Task: estimate the PBE0-D3(BJ)//ωB97X-D3(BJ) result for the gas-phase dissociative electron attachment e⁻ + ZnMe(CF3) → ZnMe + CF3⁻ (remark: not checked against measurements).
Answer: Eth (thermochemical, 0 K) 1.53 eV

Q: What does r2SCAN meta-GGA give for a Zn atom (bonded to 4 O at 1.97 to 2.16 Å) in a-InGaZnO (In:Ga:Zn = 1:1:2) (pristine, quenched model 2) (remark: such values missed their lab check; a learned potential made the glass)?
A: The ⁶⁷Zn quadrupolar coupling constant C_Q is 19.6 MHz and the asymmetry ηQ of the quadrupole coupling tensor is 0.29.

Task: estimate the r2SCAN+rVV10 result for a 6-atom Sb cluster on bare TiN(111), ending in Ti (lowest form found, unreacted with the surface) (remark: this method missed its lab check; a larger cell may hold a lower, longer shape; the program warned about an electronic state; the slab's magnetism may be an artefact).
Answer: energy cost of splitting off one atom as an isolated adatom 0.04 eV

Q: What does r2SCAN meta-GGA give for Ti-substituted InGaZnO₄ (R3m, 11.1% of the In sublattice, 1.4×10²¹ cm⁻³) (crystalline, Ga and Zn in distinct layers, ordered neutral dopants, lattice constants fixed at pristine r2SCAN values, SOC neglected) (remark: not checked against measurements; its carriers are neither clearly free nor bound)?
A: The total magnetic moment per dopant is 0.65 Bohr magnetons, the local magnetic moment of Ti is 0.57 Bohr magnetons and the magnetic moment on the atoms neighboring Ti is -0.04 Bohr magnetons.

Task: estimate the r2SCAN+rVV10//rev-vdW-DF2 result for the reaction H₂O* + Cl* → HCl* + OH* on the Co/Si-terminated CoSi₂(110) surface (remark: not checked against measurements).
Answer: reaction energy with each species adsorbed separately 0.41 eV

Task: estimate the scalar-relativistic r2SCAN result for an isolated Mg⁰–Ba⁰ atom pair (lowest unrestricted SCF solution located).
Answer: expectation value of S² at a separation of 0.5 Å 2.03, expectation value of S² at a separation of 0.6 Å 2.01, expectation value of S² at a separation of 0.7 Å 2.23, expectation value of S² at a separation of 0.8 Å 6.01, expectation value of S² at a separation of 0.9 Å 6.00 and expectation value of S² at a separation of 1 Å 6.00

Task: estimate the LAK on r2SCAN geometries result for an In atom (neighbours O at 2.15, 2.16, 2.25, 2.34 and 2.42 Å; H at 1.79 Å; nearest metal Zn at 3.06 Å; 1.79 Å from the defect) at an O vacancy holding one H (charge -1; as H on metal; the missing O was bonded to 1 In, 1 Ga and 1 Zn; nearest metals In at 1.8 Å, Zn at 1.9 Å, Ga at 2.1 Å, In at 2.7 Å and In at 3.5 Å) in InGaZnO₄ (amorphous) (remark: such values missed their lab check, which had only other elements; a learned potential made the glass; it may ionize in a larger cell; metals trap two of the electrons, and in HSE06 such forms are almost never as stable as charge +1).
Answer: C_Q(¹¹⁵In) -223 MHz and asymmetry ηQ of the quadrupole coupling tensor 0.52

Q: What does PBE0-D3(BJ)//ωB97X-D3(BJ) give for the gas-phase reaction e + GeF₄(NH₃) → GeF₃(NH₃) + F⁺ + 2e (remark: not checked against measurements)?
A: The Eth (thermochemical, 0 K) is 22.59 eV.